{"formula": "decomposition of adsorbed CHC to adsorbed CH and adsorbed atomic carbon on the Ru(0001) surface", "xc": "r2SCAN+rVV10//rev-vdW-DF2", "remark": "not checked against measurements", "reaction energy (each species adsorbed separately) [eV]": -0.41}
{"formula": "Mo(110) (clean surface)", "case": "reaction MoOCl4 → MoOCl3* + Cl* at a full inhibitor layer of 3-hexyne (bound by hexyne → C6H9* + ½ H2; 3.3 per nm²), slab cell with a surface area of 1.54 nm²", "xc": "r2SCAN+rVV10", "remark": "not checked against measurements; a product has no bond to the surface, and might desorb", "reaction energy (from the separated reactants to the adsorbed products) [eV]": -2.26}
{"formula": "fluorinated monoclinic HfO2(001), with 7.6 bridging F per nm²", "case": "etch step HCl(g) → Cl (on 1 Hf) + H (on 1 O) (HCl splitting its H-Cl bond, starting over Hf and O), A = 1.06 nm² per surface cell", "xc": "rev-vdW-DF2//r2SCAN+rVV10", "remark": "not checked against measurements; the surface is metastable, as it has a lower form", "reaction energy (from the separated reactants to the product) [eV]": -1.18}
{"formula": "amorphous SiO2 with 4.1 OH per nm²", "case": "reaction Si(OH)(OtBu)3 → C12H27O4Si* + H* (by O-H scission, opening one of the surface's Si-O bonds; Si(OH)(OtBu)3 = tris(tert-butoxy)(hydroxy)silane), 1.45 nm² cell", "xc": "optB88-vdW//r2SCAN+rVV10", "remark": "not checked against measurements; one patch of a glass that a learned potential made; the slab has a lower form", "reaction energy (from the separated reactants to the adsorbed products, with the surface annealed) [eV]": -1.84}
{"formula": "otherwise H-covered Si0.25Ge0.75(001)-2×1, strained to the lattice of Si (−3.0%)", "case": "reaction Cl* + H* → HCl(g) (recombinative desorption) at the two atoms of one dimer (Si-Cl and Si-H), 2.36 nm² cell", "xc": "r2SCAN+rVV10", "remark": "not checked against measurements; one random arrangement of the alloy", "reaction energy (to the separated products) [eV]": 3.03}
{"formula": "formation of Hhfac* and CH3O* from hfac* and CH3OH* on Rh(111)", "case": "Hhfac: hexafluoroacetylacetone (enol), hfac: hexafluoroacetylacetonate", "xc": "optB88-vdW//rev-vdW-DF2", "remark": "not checked against measurements", "reaction energy (each species adsorbed separately) [eV]": -0.10}
{"formula": "*AlH2Cl → *AlHCl + *H over Cu(111)", "xc": "RPBE//rev-vdW-DF2", "remark": "this method puts whole depositions too far uphill", "reaction energy (each species adsorbed separately) [eV]": -0.13}
{"formula": "*CH3NC → *CH2NC + *H over Co(0001)", "xc": "rev-vdW-DF2", "remark": "not checked against measurements", "reaction energy (each species adsorbed separately) [eV]": 0.31}
{"formula": "clean TiN (100) facet", "case": "reaction MoF6 → MoF5* + F* at a full inhibitor layer of 3-hexyne (bound by hexyne → C6H9* + ½ H2; 2.8 per nm²), slab cell with a surface area of 1.78 nm²", "xc": "r2SCAN+rVV10", "remark": "not checked against measurements; its electronic state is in doubt", "reaction energy (from the separated reactants to the adsorbed products) [eV]": -3.75}